Simulation summary

We ran PBEsol on Nb₂S₅ (Pbam) (pressure: 7.5 GPa) and found that its density is 4.255 g/cc, its average nearest-neighbour interatomic distance is 2.338 Å and its smallest separation between any niobium atom and another atom is 2.322 Å. We ran PBE+D3(BJ) on WPBr (P-6m2) and found that its density is 9.186 g/cc, its average nearest-neighbour interatomic distance is 2.546 Å, its a-axis lattice constant is 3.165 Å, its lattice parameter c is 12.29 Å and its mean distance d_avg of the 3 nearest atoms from the Br site is 2.646 Å. When IrCo (R-3m) is calculated with PBE (remark: not the ground state), the density is 16.12 g/cc, the average nearest-neighbour interatomic distance is 2.605 Å, the a-axis lattice constant is 2.666 Å, the lattice parameter c is 12.61 Å and the mean distance d_avg of the 12 nearest atoms from the Ir site is 2.635 Å. We ran PBEsol on ordered Sc₀.₈Al₀.₂N (C2/m) and found that its density is 4.311 g/cc, its average nearest-neighbour interatomic distance is 2.171 Å, its a-axis lattice constant is 10.30 Å, its lattice parameter b is 3.111 Å, its lattice parameter c is 7.618 Å and its conventional unit-cell parameter β is 119.2 deg. When CaB2CrO6 (R-3) is calculated with PBE, the density is 3.344 g/cc, the average nearest-neighbour interatomic distance is 1.542 Å, the a-axis lattice constant is 4.800 Å, the lattice parameter c is 15.66 Å and the mean distance d_avg of the 6 nearest atoms from the Cr site is 1.933 Å. We ran PBEsol on Ba₂TiSnO₆ (Fm-3m) (pressure: 8 GPa) and found that its density is 6.973 g/cc, its average nearest-neighbour interatomic distance is 2.135 Å and its mean distance d_avg of the 12 nearest atoms from the Ba site is 2.828 Å. We ran PBE+D3(BJ) on Sb₂OS₂ (P4/nmm) and found that its density is 5.472 g/cc, its average nearest-neighbour interatomic distance is 2.425 Å, its a-axis lattice constant is 3.832 Å, its lattice parameter c is 13.37 Å and its average first-shell bond length around the S site is 2.661 Å. As measured, Sb2OS2 (kermesite, P-1) has a density of 4.5 g/cm³. When Cd6S3Se2Te (P4/mmm) is calculated with PBE, the density is 6.301 g/cc, the average nearest-neighbour interatomic distance is 2.789 Å, the a-axis lattice constant is 4.034 Å, the lattice parameter c is 17.11 Å and the mean distance d_avg of the 6 nearest atoms from the Cd site is 2.852 Å.